Computed values

DFT (r2SCAN) run on HfTaSi (space group Ima2) finished: volume = 17 Å3/atom
Boltzmann transport at a constant relaxation time (r²SCAN's bands fitted to HSE06's, with spin-orbit coupling) run on Cu₄Ge₃O₈ (space group #166), temperature: 600, bands: hse06, doping: 21 finished: (S²σ)_max for electron doping (CRTA, τ = 10 fs, T = 600 K) = 7.9 μW/(cm K²), best-axis power factor S²σ at optimal electron doping at 600 K for a relaxation time of 10 fs = 9.8 μW/(cm K²), peak σS² along the most favorable axis relative to σS² along the least favorable axis at equal n-type doping (600 K) = 1.4, p-type Seebeck coefficient S (CRTA, p = 10²¹ cm⁻³, T = 600 K) = 212 μV/K, hole conductivity effective mass at p = 10²¹ cm⁻³ and 600 K = 2.65 mₑ, Fermi surface complexity factor at a hole concentration of 10²¹ cm⁻³ and 600 K = 2.8
r²SCAN+rVV10 run on Li2Ca2N (space group R-3m) finished: width of the transparency window above the lowest plasmon = 0.00 eV, energy width of the hyperbolic regime = 0.28 eV, CIE 1976 a,b chroma = 35, L* = 75, CIELAB a* = 12, b* color value (+ yellow, − blue) = 33
DFT (r2SCAN) run on Cu3AlGeS5 (space group P21) finished: ρ = 4.08 g cm⁻³, formation energy ΔEcp relative to the most competing phases = 38 meV atom⁻¹, cohesive energy per atom = 3.99 eV atom⁻¹